Simulation summary

Formula, Space group, Case, Functional, Remark, Surface formation energy [J/m2]
La4InSb2(1 0 3) surface, "I-42d, No. 122", -, r2SCAN+rVV10, -, 1.01
ZrMoMn(1 3 0) surface, "Cmcm, No. 63", -, r²SCAN, -, 2.31
PbGeS2(1 0 0) surface, "P2_1/m, No. 11", -, r2SCAN+rVV10, -, 0.24
PbZrO4(1 1 -1) surface, "P2/c, No. 13", -, r²SCAN, -, 1.06
orthorhombic CaVO3(1 2 0) surface, -, -, r2SCAN+U+rVV10, -, 1.19
SrTa4O11, P6322, (11-22) surface, r²SCAN, -, 1.27
Zr2TiN(10-13) surface, "P6_3/mmc, No. 194", -, r²SCAN, -, 1.89
ZnSn(BO3)2, R-3, (0001) surface, r²SCAN, may be polar, 2.23
Mn2Al2Ge(0 1 0) surface, "C2/m, No. 12", -, r²SCAN, -, 1.21
K3Ca2BiO6(1 3 1) surface, "C2/m, No. 12", -, r²SCAN, -, 0.59
ZrTi2(20-21) surface, "P6/mmm, No. 191", -, r²SCAN, -, 1.85
In2SbSe, P4/mmm, (210) surface, RPBE, -, 0.18
YCu4Ga, Cmmm, (110) surface, r²SCAN, -, 1.53
Hf3NiGe3(2 0 -1) surface, "C2/m, No. 12", spin polarization neglected, r²SCAN, -, 1.53
ZnBe3Se4(3 3 1) surface, "P-43m, No. 215", -, r²SCAN, -, 0.70
Ba3MgTl(1 2 0) surface, "Pmc2_1, No. 26", -, r2SCAN+rVV10, -, 0.46
NiAs-type TiAs, P63/mmc, (10-11) surface, GGA-PBEsol, -, 1.63
HgAl2O4(1 0 0) surface, "Fd-3m, No. 227", -, r²SCAN, may be polar, 1.31
Bi3ScO6(1 1 0) surface, "Ia-3, No. 206", -, r²SCAN, -, 0.28
ordered Ga0.5Al0.5N(3 2 0) surface, "Pna2_1, No. 33", -, r2SCAN+rVV10, -, 2.45
LaHgGa(20-23) surface, "P6_3mc, No. 186", -, r²SCAN, -, 1.07
CsCl-type TiZn(2 2 1) surface, -, -, r²SCAN, -, 2.21
V6MnGa(3 2 1) surface, "Pm-3, No. 200", -, r²SCAN, -, 2.58
BeAl2GeN4(2 1 3) surface, "I-42m, No. 121", -, r²SCAN, may be polar, 3.05